Simulation summary

(ethylcyclopentadienyl)(pyrrolyl)ruthenium adsorbed on a full inhibitor layer of (dimethylamino)trimethylsilane (bound by SiMe3(NMe2) + H* → SiC3H9* + C2H7N; 2.8 per nm²), less one molecule per cell, on a-SiO2 slab with 4.1 surface OH per nm² (1.45 nm² periodic slab, gas held at 10 Pa) was studied in transition-state theory on rev-vdW-DF2//r²SCAN+rVV10 (remark: not checked against measurements; one patch of a glass that a learned potential made; the slab has a lower form; with estimated vibrations), where its log10 θ_mol,eq (fractional, non-reactive) at 250 °C equals -8.7.

The reaction [C4H9S]* + GaMe3 → Me* + [C4H9S]GaMe2 (GaMe3 = trimethylgallium) at a full inhibitor layer of butanethiol (bound by BuSH → C4H9S* + ½ H2; 5.6 per nm²) on bare TiN(100) (1.78 nm² cell, gas at 10 Pa) was studied in transition-state theory on rev-vdW-DF2//r²SCAN+rVV10 (remark: not checked against measurements; from a constrained structure, not a true saddle; in the adsorbed product the ligand only bridges to the surface; the products lie above the transition state; the reference layer relaxed to a lower form; the top may be a constrained point on the way into the layer; with estimated vibrations), where its log10 of the reverse rate constant in s⁻¹ at 250 °C equals 9.7.

Within transition-state theory on r²SCAN+rVV10, trimethylgallium adsorbed on a full inhibitor layer of (dimethylamino)trimethylsilane (bound by SiMe3(NMe2) + H* → SiC3H9* + C2H7N; 2.5 per nm²), less one molecule per cell, on a-HfO2 slab with 6.7 surface OH per nm² (1.19 nm² supercell) (remark: not checked against measurements; one patch of a glass that a learned potential made; with estimated vibrations) is found to have a kB T² d ln k_des/dT for molecular desorption at 250 °C of 1.08 eV, a base-10 logarithm of the Arrhenius A factor for non-dissociative desorption in s⁻¹ at 250 °C of 19.6, a log10[k_des,mol (s⁻¹)] at 150 °C of 6.8, a log10[k_des,mol (s⁻¹)] at 250 °C of 9.2 and a log10[k_des,mol (s⁻¹)] at 350 °C of 10.9.

The reaction HfCp(NMe2)3 → Hf(C5H5)(NMe2)2* + NMe2* (HfCp(NMe2)3 = (cyclopentadienyl)tris(dimethylamido)hafnium) at a full inhibitor layer of butyltrihydroxysilane (bound by Si(nBu)(OH)3 → SiC4H11O3* + ½ H2; 5.1 per nm²) on clean ruthenium (0001) surface (1.57 nm² periodic slab, gas held at 10 Pa) was studied in transition-state theory on rev-vdW-DF2//r²SCAN+rVV10 (remark: not checked against measurements; a surface atom is drawn up, over an unknown barrier; from a constrained structure, not a true saddle; with estimated vibrations), where its log k (base 10, k in s⁻¹) for the surface reaction from the adsorbed state at 250 °C equals -47.3.

Within transition-state theory on r²SCAN+rVV10, the reaction ZrCl4 → ZrCl3* + Cl* at a full inhibitor layer of aniline (bound by aniline → C6H6N* + ½ H2; 2.7 per nm²) on bare W(110) (1.48 nm² cell, gas at 10 Pa) (remark: not checked against measurements; the product can fall back, so it assumes a further step that takes 1 s; with estimated vibrations) is found to have a log10 of the net rate per site in s⁻¹ at 150 °C, ignoring competing reactions of 1.7, a log10 of the net rate per site in s⁻¹ at 250 °C, ignoring competing reactions of -1.3 and a log10 of the net rate per site in s⁻¹ at 350 °C, ignoring competing reactions of -3.3.

Within transition-state theory on r²SCAN+rVV10, bis(cyclopentadienyl)dimethylhafnium adsorbed on a full inhibitor layer of acetic acid (bound by AcOH → C2H3O2* + ½ H2; 6.7 per nm²) on clean copper (111) surface (1.48 nm² periodic slab, gas held at 10 Pa) (remark: not checked against measurements; with estimated vibrations) is found to have a log10 θ_mol,eq (fractional, non-reactive) at 250 °C of -10.3.